Q: What does HSE03 give for the (001) surface of InNbO4 in P2/c (5.1 Å film)?
A: The valence band maximum below the vacuum level is 7.80 eV.

Task: estimate the PBEsol result for Cd6S5Se in #8.
Answer: ΔE_f -0.61 eV atom⁻¹

Task: estimate the r2SCANh result for ZrSSe in #8.
Answer: theoretical band gap 1.34 eV
As measured, ZrSSe (P-3m1) has a band gap of 1.46 eV (single crystal, n-type, approximate).

Q: What does PBE give for the (11-20) 2H-silicon carbide surface in #186 (7.7 Å film, hydrogen-capped)?
A: The E_vac − E_CBM is 2.11 eV.

Q: What does HSE06@PBE give for a (111)-oriented surface of C (carbon) in #227 (14.4 Å film, hydrogen-capped)?
A: The E_vac − E_CBM is 0.71 eV.

Q: What does PBEsol give for the (010) ordered ZnS0.5Se0.5 surface in #8 (7.8 Å film)?
A: The theoretical band gap is 2.18 eV.

Q: What does PBEsol give for the (001) Sn4Ge3 surface in #12 (6.1 Å film)?
A: The nearest-neighbor distance averaged over all atoms is 2.794 Å, the slab thickness d between the centres of the outermost atoms is 3.775 Å and the minimum distance between any two atoms is 2.757 Å.

Q: What does PBEsol give for the (10-10) L11 PtAg surface in #166 (5.7 Å film)?
A: The average DOS within approximately ±0.2 eV of the Fermi level is 0.701 states/eV per atom.

Task: estimate the LDA result for ordered BaSn0.5Ge2.5 in #38.
Answer: average distance from Ge to its 10 nearest neighbors 3.088 Å

Q: What does LDA give for Li4Rh2ZnPb in #160?
A: The average DOS within approximately ±0.4 eV of the Fermi level is 0.338 states/eV per atom.

Task: estimate the vdW-DF-C09 result for the (010) TaTiO4 surface in #65 (3.4 Å film).
Answer: valence band maximum below the vacuum level 5.50 eV

Q: What does PET-MAD-S 1.6 (machine-learned potential) give for the (10-10) w-boron nitride surface (13.3 Å film)?
A: The surface energy γ is 2.16 J m⁻².

Q: What does LDA give for neutral Li in an interstitial position in schafarzikite-type zinc antimonite (28-atom cell, from the pure elements) (remark: doubtful: it includes the strain energy of another functional's geometry)?
A: The formation energy E_f is -0.72 eV.

Task: estimate the r2SCAN+SOC result for La3Ag2Au2Sn4 in #44 (remark: doubtful: it includes the strain energy of another functional's geometry).
Answer: ΔE_f -0.74 eV atom⁻¹

Q: What does r2SCAN give for Al replacing Zn (next to 4 Te) in ordered ZnS0.5Te0.5 in #156 (25% Al)?
A: The unit-cell parameter a is 4.042 Å, the c-axis length is 13.87 Å and the ⟨d⟩ from the doped site to its 4 NNs is 2.683 Å.

Q: What does PBE give for the (010) TaW surface in #65 (4.6 Å film)?
A: The vacuum work function is 4.69 eV.